{"formula": "BN", "sg": "F-43m", "xc": "PET-OMat-S (machine-learned potential)", "mean lattice thermal conductivity at 300 K [W/(m K)]": 758.7, "mean lattice thermal conductivity at 300 K with a single isotope of each element [W/(m K)]": 1579, "experimental value": "thermal conductivity = 740 W/(m K) (cubic, 296 K)"}
{"formula": "ScNaSe2", "sg": "R-3m", "xc": "PW91", "mean electron mass [m_e]": 0.65}